First-principles data

1. Mg2In4Te5 (magnesium indium telluride) (space group P-6m2, hexagonal): r2SCAN+rVV10 V/N 31.6 Å3/atom
2. Zr2In2AgRbF16 (space group P-1, triclinic): HSE V/N 13.5 Å3/atom